Computed values

Task: estimate the PBEsol result for N-substituted o-HfO2 (Pca2₁, polar) with N on 3.12% of anion sites and compensating vacancies on 1.56% of O sites (Hf32O61N2 supercell in its lowest-energy orientation, clamped to the -2% biaxially strained (111) plane of the polar phase) (remark: not checked against measurements).
Answer: calculated energy band gap (counting any defect levels) 3.4 eV